At the r²SCAN level, NaReO4 (I41/a) shows a highest Γ-point phonon frequency without LO–TO splitting of 991 cm^-1, a dominant Raman peak position (700–1400 cm⁻¹ window) of 985 cm^-1, a Raman scattering efficiency of the strongest peak in the 700–1400 cm⁻¹ range of 292.0 10⁻⁹ per cm and steradian, a total Raman efficiency S_tot in the 700–1400 cm⁻¹ window without LO lines of 368.4 10⁻⁹ per cm and steradian and an integrated intensity of the strongest Raman peak between 700 and 1400 cm⁻¹ relative to the whole spectrum of 37 %.
According to r²SCAN, for the best-conducting or the mean polarisation, MgPd2Sn2 (P-3m1) (wavelength: 633, thickness: 10) has an Epl of the lowest plasmon mode (best-conducting or average polarization) of 12.58 eV.
According to r²SCAN, HfTiCl2 (R3m) has a ρ_calc of 5.84 g/cc, a formation energy with respect to competing phases of 11 meV/atom, an E_coh of 4.84 eV per atom and a density of states at the Fermi energy of 0.18 per eV per atom.
At the r²SCAN+rVV10 level, LiTaO2F2 (I-4m2) shows a V/N of 11.9 Å³ per atom.
According to r²SCAN+rVV10, RhAsS (Pca2_1) has a total magnetic moment per atom of 0.00 μ_B/atom.
According to r²SCAN+rVV10, LiBe2F5 (P2_1) has a minimum optical vibrational frequency of 51 cm^-1, a maximum zone-center phonon frequency with LO-TO splitting of 998 cm^-1, a total bandwidth of hyperbolic dispersion of 305 cm^-1 and a lowest polar phonon frequency of 354 cm^-1.
At the r²SCAN level, CsCl-type TiTc shows a minimum over directions of the r2SCAN phonon-limited resistivity ρ at 300 K of 8.12 μΩ cm, a resistivity ratio of the least conductive to the most conductive direction at the r2SCAN level of 1, a resistivity due to phonon scattering at 77 K, calculated with Ziman's formula of 0.95 μΩ cm, a phonon-limited (1/ρ)(dρ/dT) at T = 300 K from r2SCAN of 0.38 % per K, a r2SCAN Drude scattering time τ at 300 K of 10.0 fs and an unscreened plasma frequency ωp from the r²SCAN functional of 7.75 eV.
At the r²SCAN level, NaSH·H2O (Cc) shows a static dielectric constant of 4.3.